First-principles data

Task: estimate the GGA-PBEsol result for Fe3Co2 intermetallic [Fmmm] (biaxially strained by -1% in the (100) plane).
Answer: magnetic moment per atom 2.11 Bohr magnetons per atom

Task: estimate the MACE-MPA-0 (machine-learned potential) result for AgNiCu2 intermetallic [R-3m].
Answer: volume 13.4 Å³/atom